First-principles data

a zero-bias MIM junction of FE Hf0.5Zr0.5O2(001) (Pca2_1) with Mo(110) on both sides (t = 8 cation layers, ordered alloy, bcc Mo strained to film, monodomain, abrupt interfaces, P = 0 for cubic fluorite, +1/2 O per outermost cation at top interface, P up (toward top)) was studied in RPBE on r2SCAN+rVV10 geometries (remark: not checked against measurements), where its out-of-plane internal field E_int in the film (positive if parallel to the polarization) equals -0.4 MV/cm.
a short-circuited RuO2(100)/AlN(0001)/RuO2(100) capacitor with a wurtzite film and O-terminated electrodes (8 cation layers, rutile RuO2 strained to match the film, single-domain state) was studied in PBEsol on r2SCAN+rVV10 geometries (remark: not checked against measurements; an electrode reconstructed; an interface reacted), where its out-of-plane internal field E_int in the film (positive if parallel to the polarization) equals -7.6 MV/cm.
Within RPBE on r2SCAN+rVV10 geometries, a wurtzite GaN(0001) capacitor with Zr-terminated ZrB2(0001) electrodes under short-circuit boundary conditions (8 cation layers thick, AlB2-type ZrB2 strained to match the film, abrupt interfaces, single domain) (remark: not checked against measurements; carriers spilled into the film in r2SCAN+rVV10, so barriers and fields reflect a pinned band edge, not the interface) is found to have an out-of-plane internal field E_int in the film (positive if parallel to the polarization) of 8.0 MV/cm.
a wurtzite AlN(0001) film sandwiched between two Ni(111) electrodes under short-circuit boundary conditions (8 cation layers, fcc nickel pseudomorphic to the film, single ferroelectric domain, abrupt junctions) was studied in r2SCAN+rVV10 (remark: not checked against measurements), where its out-of-plane internal field E_int in the film (positive if parallel to the polarization) equals 1.3 MV/cm.
a zero-bias MIM junction of FE Hf0.5Zr0.5O2(001) (Pca2_1) with W(110) on both sides (8 cation planes thick, ordered alloy, bcc W strained to fit the film, abrupt single-domain model, polarization counted from cubic fluorite, with Nb in place of all the outermost cations and 1/2 O added for each outermost cation at its top interface, polarized away from the top interface) was studied in LDA on r2SCAN+rVV10 geometries (remark: not checked against measurements), where its out-of-plane internal field E_int in the film (positive if parallel to the polarization) equals 0.7 MV/cm.
a short-circuited TaN(111)/Al0.67Sc0.33N(0001)/TaN(111) capacitor with a wurtzite film and N-terminated electrodes (t_FE = 8 cation layers, ordered alloy (minority-cation zigzag chains), B1-TaN strained to match the FE, single domain, abrupt electrode/FE interfaces) was studied in RPBE on r2SCAN+rVV10 geometries (remark: not checked against measurements; the electrode is strained by up to 5.4%; an electrode reconstructed), where its out-of-plane internal field E_int in the film (positive if parallel to the polarization) equals -0.4 MV/cm.
a short-circuited capacitor of tetragonal P4mm PbTiO3(001) with Ir-terminated IrAl(001) electrodes (thickness 17 cation planes, terminated by TiO2, IrAl in the CsCl structure strained to match the ferroelectric, abrupt junctions, single-domain state) was studied in RPBE on r2SCAN+rVV10 geometries (remark: not checked against measurements; the electrode is strained by up to 8.3%; carriers spilled into the film in r2SCAN+rVV10, so barriers and fields reflect a pinned band edge, not the interface), where its out-of-plane internal field E_int in the film (positive if parallel to the polarization) equals -2.5 MV/cm.
Within TASK on r2SCAN+rVV10 geometries, a zero-bias MIM junction of FE ZrO2(001) (Pca2_1) with W(110) on both sides (film thickness 8 cation planes, BCC W electrodes strained to the film, sharp interfaces, single domain, cubic fluorite reference for P) (remark: not checked against measurements) is found to have an out-of-plane internal field E_int in the film (positive if parallel to the polarization) of 0.9 MV/cm.